Crystal, Symmetry, System, Functional, Remark, Result
TiAlN₂, I4₁/amd, "chlorine trapped by the titanium vacancy, Cl next to 6 N and 3 Ti and 1 Al, one Al atom moved from its own site to a site of Ti", r2SCAN+rVV10 on rescaled r2SCAN geometries, "not checked against measurements; the small cell strains the interstitial, raising its energy; the lone vacancy reconstructs, with one Al atom moved from its own site to a site of Ti", "interstitial Cl–vacancy binding energy without zero-point correction (positive = attractive) 1.82 eV; trapping energy of interstitial chlorine at the vacancy (positive if trapping is favourable, including r2SCAN zero-point energy) 1.82 eV"
transition structure for formation of Ti(CH₃)Cl₂I and SiH₂ClI via gas-phase ligand exchange of Ti(CH₃)Cl₃ with SiH₂I₂, -, singlet path, ωB97X-D3(BJ), -, imaginary frequency magnitude 111 1/cm; Hirshfeld partial charge summed over the first reactant's atoms -0.03 e